Calculated properties

hexagonal barium difluoride by RPA@r²SCAN → E − E_fluorite 98.33 meV per atom
Ag2AlBSe4 [#82] by r²SCAN → average electron effective mass 0.16 m0
CuSn5 [#65] by r²SCAN → lowest optical phonon frequency at Γ (imaginary shown as negative) -60.70 cm^-1
HfFeIrGa [F-43m] by TM (remark: doubtful: the gap is so narrow that the bands may be crossed or inverted) → theoretical lowest direct band-gap energy E_dir 0.077 eV